First-principles data

[PET-OMat-S (machine-learned potential)] PtNi2 (C2/m), (010) slab, 5.5 Å film: surface energy γ = 2.19 J m-2